Computed values

r2SCAN+rVV10 predicts that Ge/Ti co-doped orthorhombic Pbcn Hf₀.₅Zr₀.₅O₂ with 3.12% Ge and 3.12% Ti on the cation sites (fully relaxed, single Hf₁₅Zr₁₅GeTiO₆₄ SQS) has a V per cation of 35.91 Å3.

r2SCAN gives an O atom (bonded to 3 Ga; 2.44 Å from the defect) at an O vacancy with one H 4.3 Å away (charge +1; as H on metal; the missing O was bonded to 1 In and 2 Ga; the metals nearest to the vacant site are Ga at 1.9 Å, In at 2.0 Å, Ga at 2.3 Å, In at 2.9 Å and Ga at 3.5 Å) in amorphous InGaO_x (In/Ga = 1/2) (remark: not checked against measurements; a learned potential made the glass; without the cell's charged background, about 0.2 eV higher per unit of positive charge; with the core hole its sign may differ) a ΔEB(O 1s, initial state) with respect to the pristine-film O average of -0.29 eV and an O 1s binding energy shift in the initial-state approximation, relative to the same atom without the defect of -0.13 eV.

harmonic transition-state theory on r2SCAN+rVV10//rev-vdW-DF2 predicts that AlH(CH₃)₂* → AlH(CH₃)* + CH₃* over NiAl(110) terminated by Al and Ni, CH₃ precoverage 7.5 nm⁻² (supercell area of 0.94 nm²) (remark: the same calculation in rev-vdW-DF2 missed its lab check on clean surfaces' barriers; the layer rearranges into a lower form than its reference; the barrier may be far too high, as the path may not begin at the reactant's lowest pose; counts from the reactant's rearranged layer; the top may be too high, as its layer is in a higher form than the reactant's) has a log10 of the reverse reaction rate per site in s⁻¹ at unit coverages and 300 °C of 1.4.

optB86b-vdW on r2SCAN geometries gives Os replacing Zr (Os_Zr) in ZrN (Fm3̄m) (chemical potentials bounded by the elemental phases or spontaneous vacancy formation, competing compounds not considered) (remark: not checked against measurements) a heat of solution of bulk osmium at the Zr-rich limit of 5.64 eV and a heat of solution of bulk osmium at the N-rich limit of 2.82 eV.

LAK on r2SCAN geometries gives ZnTe (F-43m) at a substitutional I doping level of 2.8×10²⁰ cm⁻³ (Te-site dopant fraction x = 1.56%) (periodic doping, neutral charge state, lattice vectors held at pristine r2SCAN+rVV10 values, SOC off) (remark: not checked against measurements) a VBM energy of the doped crystal relative to the pristine VBM, after alignment at the host cores of -0.025 eV, a Bloch spectral weight of the VB edge of 98 %, a VBM weight on I of 0.3 %, a CBM shift upon doping, with host-core alignment of -0.045 eV, a fraction of spectral weight preserved at the conduction band edge of 96 % and an I character of the CBM of 1.3 %.

DD-r2SCAN gives Zr replacing Si neighboring S replacing O (Zr_Si–S_O) in α-quartz SiO₂ (net magnetization 1 μB (q = +3), 0 μB (q = +2), metastable geometry for q = +3) (remark: it has rearranged away from the named sites; an unsure charge correction; such barriers missed their lab check, and real ones can be far lower) a height of the crossing point above the initial-state minimum in the configuration coordinate diagram, hole capture at q = +2 of 0.01 eV and a Marcus barrier for hole capture in charge state +2 of 0.00 eV.

r2SCAN ΔSCF gives an In atom (neighbours O at 2.09, 2.18, 2.21, 2.34 and 2.43 Å; H at 1.74 Å; nearest metal Ga at 3.11 Å; 1.74 Å from the defect) at interstitial H (charge -1; as H on metal; nearest metals In at 1.7 Å, In at 2.1 Å, In at 2.9 Å, Ga at 3.0 Å and In at 3.6 Å) in amorphous In-Ga oxide (In:Ga = 3:1) (remark: not checked against measurements; a learned potential made the glass; usually not the lowest form at this charge; includes a lasting rearrangement of the glass; without the cell's charged background, about 0.2 eV higher per unit of positive charge) a ΔEB(In 3d) with respect to the pristine-film In average of -0.10 eV.

HSE06 on r2SCAN geometries predicts that a Zn atom (bonded to 4 O and 1 H; to 4 O without the defect; 1.70 Å from the defect) at an O vacancy holding one H (charge -1; as H on metal; the missing O was bonded to 4 Zn; nearest metals Zn at 1.6 Å, Zn at 1.6 Å, Zn at 1.8 Å, Zn at 2.1 Å and Zn at 3.3 Å) in amorphous In-Zn oxide (In:Zn = 1:2) (remark: such values missed their lab check; a learned potential made the glass; it may ionize in a larger cell; metals trap two of the electrons, and in HSE06 such forms are almost never as stable as charge +1) has a ⁶⁷Zn C_Q of 21.0 MHz.

RPBE//r2SCAN+rVV10 predicts that the reaction Ni* + F* + SiI4(g) → NiI* + SiFI3(g) at a top Ni atom (originally bonded to 5 F) on NiF₂(110) (1.20 nm² supercell) (remark: not checked against measurements) has an energy of reaction for ligand uptake of -0.79 eV.

HISS predicts that an Al vacancy close to the SiO₂/Al₀.₂₅Ga₀.₇₅N interface for the two polar orientations of Al₀.₂₅Ga₀.₇₅N (Al₀.₂₅Ga₀.₇₅N side of interface 1 (metal face (0001), against SiO₂), 3.1 Å deep, coordinated by 4 N) (remark: one site in one model; the defect moves or rebonds away from this site; a broken-symmetry spin state; the same calculation in HSE06 missed its lab check) has a U_eff = E(q+1) + E(q−1) − 2E(q) at q = +1 of 1.05 eV.

HSE06 at r2SCAN's lattice predicts that a P-on-In antisite defect neighboring O replacing P (P_In–O_P) in zinc-blende InP (charge +1, C3v symmetry, local vibrational mode: the 2nd highest of 7 found about its light atoms, 2-fold degenerate) (remark: further local modes may be missing) has a harmonic mode frequency ω (64-site supercell, Brillouin zone sampled at one point) of 403 cm-1.

ωB97X-D3(BJ) predicts that the transition state of the gas-phase protolysis Pt(CH3)2CpI + HI → Pt(CH3)CpI2 + CH4 (2-step reaction in the singlet state, step 1) has a r_H–C (bond formed during the reaction) of 1.37 angstrom and a Mayer bond order (MBO) of the H–C bond created during the reaction of 0.40.